First-principles data

[r²SCAN] CaSc3Rh4 (0001) surface [R-3m, rhombohedral], top layer half a plane of Ca, then Rh: work function = 2.6 eV